Within B2GP-PLYP-D3(BJ)//ωB97X-D3(BJ), the gas-phase dissociative electron attachment e⁻ + Si(NMe2)2(NEtMe) → Si(NMe2)2 + NEtMe⁻ (remark: not checked against measurements) is found to have an E_th (thermochemical, 0 K) of 1.43 eV.
the gas-phase dissociative electron attachment e⁻ + CoCl2(NMe3) → CoCl2⁻ + NMe3 was studied in ωB97M-V//ωB97X-D3(BJ) (remark: not checked against measurements), where its E_th (thermochemical, 0 K) equals -1.23 eV.
Within r²SCAN+rVV10, polar orthorhombic (Pca21) ZrO2 with Ca on 3.12% of the cation sites and Nb on 6.25% of the cation sites (stress-free, one quasi-random Zr29Nb2CaO64 cell) (remark: not checked against measurements) is found to have an a lattice parameter of 5.271 Å, a lattice parameter b of 5.056 Å and a c-axis lattice parameter of 5.083 Å.
Within r²SCAN+rVV10 + transition-state theory with a kT/h prefactor, an As DB [one Al, one Ga, one In back-bonded] near the Al2O3/As-terminated In0.5Ga0.5As(001) interface (1.1 Å into the In0.5Ga0.5As from interface 1, the upper As-terminated (001) face of In0.5Ga0.5As against Al2O3, total charge 0, reaction: As• + H2 → As-H + H) (remark: one path at one site in one model; the released atom ends up bonded, not free; not checked against measurements) is found to have a common logarithm of the forward rate coefficient in s⁻¹, with zero-point correction, at 125 °C of 6.1, a common logarithm of the forward rate coefficient in s⁻¹, with zero-point correction, at 400 °C of 9.1, a log10 k_r (s⁻¹, ZPE-corrected, T = 125 °C) of 2.1 and a log10 k_r (s⁻¹, ZPE-corrected, T = 400 °C) of 6.7.
The reaction Si-CH3 + H2O → Si-OH + CH4 of one molecule with one Si-CH3 bond in amorphous organosilicate dielectric (SiCOH) averaging 0.67 methyl groups per silicon atom (simulated as Si27C18O45H54) (attack on Si bonded to 3 O and 1 C, cleaving one 1.83 Å bond to C that carries 3 H and 1 Si, at 111°, 111° and 111° to that bond, site chosen for low TS energy) was studied in r²SCAN+rVV10 (remark: this method missed its lab check on reaction energies; the glass is a bond-switching model), where its E_products − E_reactants (free molecule and empty glass as reactants, byproduct removed to the gas phase) equals -1.16 eV.
CI(ads) → C(ads) + I(ads) on Ru(0001) was studied in rev-vdW-DF2 (remark: this method missed its lab check; no saddle was found on the path), where its energy of the highest point on the proposed path relative to the adsorbed reactant equals 0.00 eV.
Within r²SCAN ΔSCF on r²SCAN+rVV10 geometries, a surface Hf atom (bonded to 6 O, and to N of the adsorbate; 3.2 Å below the adsorbate-free surface's top heavy atom) beside intact adsorbed HNMe2 on a-HfO2 (6.7 OH/nm²) (adsorbate coverage of 0.84 per nm²) (remark: its lab check passed, but had no case like this; one small patch, and a learned potential made the glass; its calibration, in a metal, may not carry over; less sure for a transition metal in a compound) is found to have an E_B(Hf 4f7/2) (adsorbate-free surface E_vac = 0, calibrated to one experimental line) of 20.71 eV.
Within LDA, a bilayer of α-In2Se3-type In2S3 (fourfold side down) on α-In2Se3-type In2S3 (fourfold side up) midway between AcBbA BcCaB and AcBbA CaAbC stacking (site letters run upward, cations lowercase and anions uppercase, doped between two symmetric gate electrodes, Fermi statistics at 300 K, nuclei fixed) (remark: not checked against measurements) is found to have an electronic free energy relative to AcBbA BcCaB stacking with 3×10¹³ holes per cm² of 20.17 meV per unit cell, an electronic free energy relative to AcBbA BcCaB stacking with 1×10¹³ holes per cm² of 20.53 meV per unit cell, an electronic free energy relative to AcBbA BcCaB stacking with 0.3×10¹³ holes per cm² of 20.57 meV per unit cell, an electronic free energy relative to AcBbA BcCaB stacking with no carriers of 20.57 meV per unit cell, an electronic free energy relative to AcBbA BcCaB stacking with 0.3×10¹³ electrons per cm² of 20.57 meV per unit cell and an electronic free energy relative to AcBbA BcCaB stacking with 1×10¹³ electrons per cm² of 20.53 meV per unit cell.
B2 PdBe (space group Pm-3m) (cell and coordinates from the r²SCAN meta-GGA) was studied in PBEsol (remark: the lattice has imaginary phonons at 295 K in one or more functionals), where its product of bulk resistivity and electron mean free path, ρ₀λ, for constant mean free path equals 8.06 ×10⁻¹⁶ Ω m².
Within PBE0-D3(BJ), the gas-phase reaction Al(OiPr)3 → Al(OiPr)2 + OiPr (remark: not checked against measurements) is found to have a bond dissociation enthalpy at 298 K of 459.5 kJ/mol and a reaction entropy at a temperature of 298 K and a pressure of 1 bar of 213 J/(mol K).
Within HSE06, Rh3Pb2Se2 (space group R-3m) (r2SCAN structure) is found to have a specific Sharvin conductance, (0001) plane of 0.235 ×10¹⁵ S/m², a specific Sharvin conductance, (10-10) plane of 0.258 ×10¹⁵ S/m², a specific Sharvin conductance, (11-20) plane of 0.257 ×10¹⁵ S/m² and a specific Sharvin conductance, (10-11) plane of 0.260 ×10¹⁵ S/m².
A Hf atom (in Cl3GaHHfO2; bonded to O and 3 Cl, and to O of the surface) of the adsorbed product of the step Ga-O-H* + HfCl4 → Ga-O-HfCl3* + HCl (earlier: GaMe3 binds at O-H and loses Me as CH4, then H2O replaces the grafted group's Me with OH, releasing CH4 (twice)) on α-cristobalite SiO2(101) slab with single (Q3) silanols at a coverage of 4.9 nm⁻² (adsorbate coverage of 0.61 per nm²) was studied in r²SCAN ΔSCF on r²SCAN+rVV10 geometries (remark: not checked against measurements; the product may have lower forms; less sure for a transition metal in a compound), where its Hf 4f7/2 binding energy shift relative to Hf bonded to 4 Cl in gas-phase HfCl4 equals -1.63 eV, its initial-state contribution to the hafnium 4f7/2 chemical shift from hafnium with 4 bonded chlorine neighbours in HfCl4 vapour equals -1.04 eV and its final-state component ΔE_final of the Hf 4f7/2 shift from Hf bonded to 4 Cl in HfCl4 gas equals -0.59 eV.